Formula & System & Functional & Remark & Ligand-uptake reaction energy [eV] \\
\hline
fluorinated monoclinic HfO2(-111), with 18.3 F per nm² & reaction Hf(NMe2)* + F* + Ga(NMe2)3(g) → Hf(NMe2)2* + GaF(NMe2)2(g) at a top Hf atom (originally bonded to already come out onto the surface, 6.3 Å from its site, and has 6 F), in a rebuilt form of the surface, 1.31 nm² cell & r2SCAN+rVV10 & not checked against measurements; the surface has many rebuilt forms, and lower ones may exist; the surface is metastable, as it has a lower form & 0.40 \\
(10-14) facet of MgCl2 & reaction Mg* + Cl* + NH3(g) → Mg(NH2)* + HCl(g) at a top Mg atom (originally bonded to 5 Cl), 1.56 nm^2 surface supercell & RPBE//r2SCAN+rVV10 & not checked against measurements & 0.91 \\
fluorinated β-Ga2O3(010), with 11.6 F per nm² & reaction Ga(tfac)* + F* + Htfac(g) → Ga(tfac)2* + HF(g) (tfac = trifluoroacetylacetonate) at a top Ga atom (originally bonded to 3 F and 2 O), 1.37 nm² cell & r2SCAN+rVV10 & not checked against measurements; a state may be metastable; the surface is metastable, as it has a lower form & 0.19 \\
ZrF4(100) in the β phase & reaction ZrI2* + F* + HI(g) → ZrI3* + HF(g) at a top Zr atom (originally bonded to 6 F), 1.54 nm^2 surface supercell & ωB97M-V//r2SCAN+rVV10 & not checked against measurements & 1.35 \\
bare a-Al2O3 & reaction Al* + H(Me2amd)(g) → Al(Me2amd)* + H* (on O) (Me2amd = N,N'-dimethylacetamidinate) at a top Al atom (originally bonded to 3 O), 1.11 nm^2 surface supercell & RPBE//r2SCAN+rVV10 & not checked against measurements; one patch of a glass that a learned potential made & -2.11 \\
amorphous HfO2 with 6.7×10¹⁴ F atoms/cm² & reaction Hf(OCH3)2* + F* + Si(CH3)3(OCH3)(g) → Hf(OCH3)3* + SiF(CH3)3(g) at a top Hf atom (originally bonded to 5 F and 1 O), 1.19 nm^2 surface supercell & HSE06-D3(BJ)//r2SCAN+rVV10 & not checked against measurements; one patch of a glass that a learned potential made; the surface is metastable, as it has a lower form & -0.26 \\
GaF3(01-12) slab at its fivefold-coordinated site & reaction Ga(HCOO)2* + F* + HCOOH(g) → Ga(HCOO)3* + HF(g) at a top Ga atom (originally bonded to 5 F), 2.01 nm^2 surface supercell & ωB97M-V//r2SCAN+rVV10 & not checked against measurements; a state may be metastable & 0.26 \\
fluorinated bixbyite In2O3(111), with 3.4 F per nm² & reaction In(hfac)2* + F* + Hhfac(g) → In(hfac)3* + HF(g) at a top In atom (originally bonded to 3 O and 3 F), 1.78 nm² cell & ωB97M-V//r2SCAN+rVV10 & not checked against measurements; a state may be metastable & 1.05 \\
(110) facet of MgF2 & reaction Mg* + F* + HBr(g) → MgBr* + HF(g) at a top Mg atom (originally bonded to 5 F), 1.58 nm^2 surface supercell & r2SCAN+rVV10 & not checked against measurements; a state may be metastable & 0.97 \\
bare NiO(100) & reaction Ni(HCOO)* + HCOOH(g) → Ni(HCOO)2* + H* (on O) at a top Ni atom (originally bonded to 5 O), 1.38 nm² cell & r2SCAN+rVV10 & not checked against measurements & -0.87 \\
bare wurtzite ZnO(10-10) & reaction Zn* + iPrOH(g) → Zn(OiPr)* + H* (on O) at a top Zn atom (originally bonded to 3 O), 1.34 nm² cell & ωB97M-V//r2SCAN+rVV10 & not checked against measurements & -1.52 \\
amorphous HfF4 & reaction Hf(CH3)3* + F* + CH4(g) → Hf(CH3)4* + HF(g) at a top Hf atom (originally bonded to 6 F), 1.39 nm² cell & r2SCAN+rVV10 & not checked against measurements; one site of one small amorphous model & 3.23 \\
(01-12) face of α-AlF3 after addition of one AlF3 formula unit & reaction AlI2* + F* + SiI4(g) → AlI3* + SiFI3(g) at the added Al atom (originally bonded to 5 F), 1.92 nm^2 surface supercell & RPBE//r2SCAN+rVV10 & not checked against measurements; a state may be metastable & 0.16 \\
bare MgO(100) & reaction Mg* + Htfac(g) → Mg(tfac)* + H* (on O) (tfac = trifluoroacetylacetonate) at a top Mg atom (originally bonded to 5 O), 1.41 nm² cell & r2SCAN+rVV10 & not checked against measurements & -1.79 \\
fluorinated rutile SnO2(110) surface with F coverage of 9.3 nm⁻² & reaction SnCl2* + F* + HCl(g) → SnCl3* + HF(g) at a top Sn atom (originally bonded to 5 O and 1 F), 1.29 nm^2 surface supercell & RPBE//r2SCAN+rVV10 & not checked against measurements; a state may be metastable; sensitive to the slab's thickness & -0.72 \\
InF3(01-12) & reaction In(py)* + pyridine(g) → In(py)2* (py = pyridine) at a top In atom (originally bonded to 6 F), 1.17 nm² cell & r2SCAN+rVV10 & not checked against measurements; a state may be metastable; crowded by its periodic images & -0.74 \\
ScF3(100) at its sixfold site & reaction Sc(CH3)* + F* + Al(CH3)3(g) → Sc(CH3)2* + AlF(CH3)2(g) at a top Sc atom (originally bonded to 6 F), 1.62 nm² cell & rev-vdW-DF2//r2SCAN+rVV10 & not checked against measurements & 0.86 \\
clean hexagonal La2O3(0001) surface & reaction La(hfac)* + Hhfac(g) → La(hfac)2* + H* (on O) at a top La atom (originally bonded to 6 O), 1.20 nm^2 surface supercell & RPBE//r2SCAN+rVV10 & not checked against measurements & -0.91 \\
bare rutile TiO2(110) & reaction Ti(CF3COO)2* + CF3COOH(g) → Ti(CF3COO)3* + H* (on O) at a top Ti atom (originally bonded to 5 O), 1.15 nm² cell & r2SCAN+rVV10 & not checked against measurements; a state may be metastable; sensitive to the slab's thickness & -0.76 \\
fluorinated monoclinic ZrO2(-111) surface at a F coverage of 18.0 nm⁻² & reaction Zr* + TMEDA(g) → Zr(TMEDA)* (TMEDA = tetramethylethylenediamine) at a top Zr atom (originally bonded to already come out onto the surface, 6.4 Å from its site, and has 6 F), surface: rebuilt, cell area: 1.33 nm² & ωB97M-V//r2SCAN+rVV10 & not checked against measurements; the surface has many rebuilt forms, and lower ones may exist; the surface is metastable, as it has a lower form & -2.86 \\
NiCl2(10-14) & reaction Ni(PEt3)* + PEt3(g) → Ni(PEt3)2* at a top Ni atom (originally bonded to 5 Cl), 1.44 nm² cell & RPBE//r2SCAN+rVV10 & not checked against measurements; another spin state is close in energy & 0.13 \\
LaCl3(10-10) & reaction La(hfac)2* + Cl* + Hhfac(g) → La(hfac)3* + HCl(g) at a top La atom (originally bonded to 8 Cl), 1.96 nm² cell & HSE06-D3(BJ)//r2SCAN+rVV10 & not checked against measurements; a state may be metastable & 0.34 \\
(001) facet of SnF4 & reaction Sn* + F* + CH4(g) → Sn(CH3)* + HF(g) at a top Sn atom (originally bonded to 6 F), 1.65 nm^2 surface supercell & ωB97M-V//r2SCAN+rVV10 & not checked against measurements & 0.03 \\
(110) facet of ZnF2 & reaction Zn(hfac)* + F* + Hhfac(g) → Zn(hfac)2* + HF(g) at a top Zn atom (originally bonded to 5 F), 1.65 nm^2 surface supercell & HSE06-D3(BJ)//r2SCAN+rVV10 & not checked against measurements; a state may be metastable & 0.78 \\